Computed values

Compound & Case & Theory & Remark & Result \\
\hline
CCHCHCC adsorbate on Mo(110) & - & rev-vdW-DF2 & - & net QTAIM charge on the adsorbate -2.11 e; Δφ on adsorption at 1.12 nm² per adsorbate -0.27 eV; highest-frequency harmonic mode of the adsorbate 3046 1/cm \\
trisilylamine adsorbed on α-cristobalite SiO2(101) with 4.9 single silanols per nm² & molecular adsorbate, areal density 0.61 nm⁻² & r²SCAN+rVV10 & - & net atoms-in-molecules (Bader) charge on the adsorbate 0.03 e; ΔE_vac on adsorption 0.00 eV \\
acetic acid adsorbed on β-Si3N4(0001) with 6.0 OH and 6.0 NH per nm² & molecular adsorbate, areal density 0.67 nm⁻² & r²SCAN+rVV10 & the surface is metastable, as it has a lower form & net atoms-in-molecules (Bader) charge on the adsorbate 0.01 e; ΔE_vac on adsorption -0.60 eV \\
CH3OH on Ru(10-15) with preadsorbed ethylbenzene (1.8 molecules/nm²) & 1.69 nm² cell, PhEt: ethylbenzene & rev-vdW-DF2 & - & net QTAIM charge on the adsorbate -0.03 e; ΔΦ_ads -0.20 eV; highest-frequency harmonic mode of the adsorbate 3266 1/cm \\
Zr(NMe2)4 adsorbed on Si0.5Ge0.5(100)-(2×1), with one H on each dimer atom & molecular adsorbate, areal density 0.82 nm⁻² & r²SCAN+rVV10 & one random arrangement of the alloy & net atoms-in-molecules (Bader) charge on the adsorbate 0.01 e; ΔE_vac on adsorption -0.24 eV \\
SiCl4 on mono-Cl-terminated Si(100)-(2×1), both dimer atoms carrying one Cl each & molecular adsorbate, areal density 0.85 nm⁻² & r²SCAN+rVV10 & - & net atoms-in-molecules (Bader) charge on the adsorbate 0.00 e; ΔE_vac on adsorption 0.03 eV \\
SiH(CH3)2 adsorbate on Co(0001) & - & rev-vdW-DF2 & - & net QTAIM charge on the adsorbate 0.11 e; Δφ on adsorption at 0.85 nm² per adsorbate -0.66 eV; highest-frequency harmonic mode of the adsorbate 3001 1/cm \\
NH2 adsorption complex on an isolated two-dimensional MoS2 single layer & molecular adsorbate, areal density 0.72 nm⁻² & r²SCAN+rVV10 & - & net atoms-in-molecules (Bader) charge on the adsorbate -0.02 e; ΔE_vac on adsorption -0.16 eV; magnitude of the net Hirshfeld spin moment on the adsorbate 0.91 μ_B \\
RhCl adsorbed on the Rh(111) surface precovered with 6.0 × 10^14 Cl atoms/cm² & in-plane cell area 1.01 nm² & rev-vdW-DF2 & an adsorbed state may be short-lived & net QTAIM charge on the adsorbate -0.08 e; ΔΦ_ads 0.54 eV; highest-frequency harmonic mode of the adsorbate 381 1/cm \\
SiBr4 adsorbed on hydroxylated anatase TiO2(001), with 4.7 terminal OH per nm² & coverage 0.78 per nm², intact & r²SCAN+rVV10 & the real surface's reconstruction is left out & net atoms-in-molecules (Bader) charge on the adsorbate 0.24 e; ΔE_vac on adsorption 0.15 eV \\
adsorbed CH3C(CH)N on Al/Ni-terminated NiAl(110) & - & rev-vdW-DF2 & - & net QTAIM charge on the adsorbate -1.84 e; Δφ on adsorption at 0.94 nm² per adsorbate -0.60 eV; highest-frequency harmonic mode of the adsorbate 3030 1/cm \\
SiMe3Cl adsorbed on bare Ir(111) & coverage 0.98 per nm², intact & r²SCAN+rVV10 & at best metastable, as a reacted form is lower in r2SCAN+rVV10 & net atoms-in-molecules (Bader) charge on the adsorbate 0.09 e; change in work function on adsorption (ΔΦ) -1.33 eV \\
HfCl4 adsorbed on α-Al2O3(1-102) fluorinated to 8.2 terminal (μ1) F and 8.2 bridging F per nm² & molecular adsorbate, areal density 0.82 nm⁻² & r²SCAN+rVV10 & partly dissociated, with a bond stretched by over 18%; the surface is metastable, as it has a lower form; at best metastable, as a reacted form is lower in r2SCAN+rVV10; a bond of the surface opens & net atoms-in-molecules (Bader) charge on the adsorbate 0.06 e; ΔE_vac on adsorption -1.02 eV \\
Hf(OiPr)4 adsorbed on bare TiN(100) & molecular adsorbate, areal density 0.56 nm⁻² & r²SCAN+rVV10 & - & net atoms-in-molecules (Bader) charge on the adsorbate -0.54 e; change in work function on adsorption (ΔΦ) -0.73 eV \\
Mo(HBr)(NH2) adsorbed on Mo/N-terminated β-Mo2N(001) & - & rev-vdW-DF2 & - & net QTAIM charge on the adsorbate -0.19 e; Δφ on adsorption at 1.08 nm² per adsorbate -0.63 eV; highest-frequency harmonic mode of the adsorbate 3401 1/cm \\
Mo(PF3)3/Mo3Si(110) (Si-terminated) & - & rev-vdW-DF2 & - & net QTAIM charge on the adsorbate -0.32 e; Δφ on adsorption at 2.03 nm² per adsorbate 0.41 eV; highest-frequency harmonic mode of the adsorbate 852 1/cm \\
Ta(CH3O)(NH) adsorbed on the N termination of epsilon-TaN(10-11) & - & rev-vdW-DF2 & - & net QTAIM charge on the adsorbate -0.18 e; Δφ on adsorption at 1.12 nm² per adsorbate -0.53 eV; highest-frequency harmonic mode of the adsorbate 3344 1/cm \\